DFT results

* SrSiSO₂ (space group No. 123): RPA@r2SCAN (remark: doubtful: the cell and its end members may not have kept one structure) mixing energy relative to SrSiO₃ and SrSiS₃ in the Pm3̄m structure 365.8 meV/atom
* Sr₂Si₂S₅O (space group No. 139): r²SCAN (remark: doubtful: the cell and its end members may not have kept one structure) mixing energy relative to SrSiO₃ and SrSiS₃ in the Pm3̄m structure 48.49 meV/atom